{"formula": "NaCd₂GaO₄", "sg": "I4̄2m", "case": "neutral sodium vacancy (V_Na), simulation box of 40 atoms", "xc": "r2SCAN+D3(BJ)", "theoretical largest eigenvalue gap in the neighborhood of the Fermi level [eV]": 1.476, "theoretical HOMO-LUMO gap [eV]": 0.000}